Calculations on a neutral vacancy on the palladium sublattice (V_Pd) (next to 1 Al, 7 Au and 5 Pd) in orthorhombic Pd6Au5Al (Immm) (24-atom cell, from the pure elements) with PET-MAD-S 1.6 (machine-learned potential) (remark: doubtful: it relaxed to a cell whose proportions differ from the given one's by over 8%) yield a formation energy of 1.1 eV. Calculations on a neutral vacancy on the titanium sublattice (V_Ti) in tetragonal TiNb2Sn (P42/mmc) (32-atom cell, from the pure elements) with r2SCAN yield a formation energy of 2.1 eV. Calculations on a neutral Hf-on-Ga antisite in Hf2GaAl3 (R-3m) (24-atom cell, from the pure elements) with r2SCAN yield a formation energy of 1.9 eV. With rev-vdW-DF2, we obtain for a neutral Ir interstitial in BaPtIrGe2 (I-4m2) (25-atom cell, from the pure elements) (remark: doubtful: it includes the strain energy of another functional's geometry) a formation energy of 2.6 eV. Calculations on a neutral H interstitial in HfTiAl2 (P4/mmm) (32-atom cell, from the pure elements) with r2SCAN yield a formation energy of 0.0 eV. With r2SCAN, we obtain for a neutral As-on-Be antisite in NaLiBe2As2 (P-3m1) (54-atom cell, from the pure elements) (remark: doubtful) a formation energy of 2.6 eV. Calculations on a neutral Ni vacancy (next to 2 Au and 6 Sn) in Ni3Au2CuSn6 (P-3m1) (36-atom cell, from the pure elements) with HSE06 (remark: doubtful: it includes the strain energy of another functional's geometry) yield a formation energy of 0.8 eV. With r2SCAN+SOC, we obtain for a neutral Ga vacancy (6-fold site) in Y3Cu2Ga7 (R-3m) (48-atom cell, from the pure elements) (remark: doubtful: it includes the strain energy of another functional's geometry) a formation energy of 1.4 eV. With PET-OMat-S (machine-learned potential), we obtain for neutral argon in an interstitial position (Ar_i) in rhombohedral Sc3S2 (R-3m) (35-atom cell, Sc-rich) a formation energy of 1.0 eV. Calculations on a neutral vacancy on the sulfur sublattice (V_S) (next to 1 Bi and 2 La) in monoclinic Rb2LaBiS4 (P2/m) (32-atom cell, from the pure elements) with PBEsol yield a formation energy of 3.3 eV. Calculations on the neutral tin self-interstitial (Sn_i) in tetragonal Ba2ZrSnO6 (P4/mmm) (30-atom cell, from the pure elements) with MACE-MPA-0 (machine-learned potential) yield a formation energy of 8.0 eV. With LDA, we obtain for a neutral N vacancy (site 3 of 5) in Nb6WC2N5 (P1) (28-atom cell, from the pure elements) (remark: doubtful: it includes the strain energy of another functional's geometry) a formation energy of 5.2 eV.